Computed values

With SCAN, we obtain for Nb2WCN2 (space group Pm) a D(E) averaged from about 0.2 eV below to about 0.2 eV above EF of 0.173 states/eV per atom.
With RPBE, we obtain for AgPt (space group Pm) (constrained to the AuAg lattice) a D(E) averaged from about 0.2 eV below to about 0.2 eV above EF of 0.700 states/eV per atom.
Calculations on WTaSi (space group Cmcm) with DFT (LDA) yield a D(E) averaged from about 0.2 eV below to about 0.2 eV above EF of 0.528 states/eV per atom.
With RPBE, we obtain for MoTaS₂Se₂ (space group P-6m2) (under biaxial strain of -3% in the (0001) plane, other dimensions fixed) a D(E) averaged from about 0.2 eV below to about 0.2 eV above EF of 0.573 states/eV per atom.